Computed values

Compound, Case, Method, Remark, "Energy change from the bare film (per O replaced by 2 F, taking up HF and giving off H2O, negative if favorable) [eV]"
unsupported (110) nanosheet comprising 8 cationic layers of t-ZrO2 (P42/nmc), "each surface loses 2 O per 26 Å² cell and gains 2 F per O lost, hkl referred to a 3.6 × 3.6 × 5.2 Å cell", PBEsol on r²SCAN+rVV10 geometries, not checked against measurements; the bare film is only metastable; it may have no barrier to the lower form; only metastable, -2.465